DFT results

When an O vacancy with added NH near the interface of amorphous Al2O3 on amorphous InGaZnO4 (0.4 Å into the amorphous Al2O3 from interface 2) is calculated with HSE06 (remark: one site in one model; the passivant doesn't stay bonded at the defect; includes a wider rearrangement of the stack; an unsure charge correction; this method missed its lab check), the thermodynamic charge-state transition energy (+6/+5) measured from the valence band top of amorphous InGaZnO4 is 1.05 eV and the thermodynamic charge-state transition energy (+5/0) measured from the valence band top of amorphous InGaZnO4 is 1.91 eV.
We ran HISS on C-for-O substitution with extra F near the interface of a-SiO2 capping a-InGaZnO4 (model 2) (6.6 Å deep in a-InGaZnO4, measured from interface 1) (remark: one site in one model; the glass itself may hold the carrier; includes a wider rearrangement of the stack; an unsure charge correction; the same calculation in HSE06 missed its lab check) and found that its thermodynamic charge-state transition energy (+5/+3) measured from the valence band top of amorphous InGaZnO4 is 2.98 eV.
We ran r2SCAN on S-decorated O vacancy near the interface of amorphous HfO2 on amorphous InGaZnO4 (0.0 Å deep in a-HfO2, measured from interface 1) (remark: one site in one model; a metastable level in HSE06; the glass itself may hold the carrier; includes a wider rearrangement of the stack; the same calculation in HSE06 missed its lab check) and found that its thermodynamic charge-state transition energy (+3/+2) measured from the valence band top of amorphous InGaZnO4 is 0.76 eV and its thermodynamic charge-state transition energy (+1/0) measured from the valence band top of amorphous InGaZnO4 is 0.97 eV.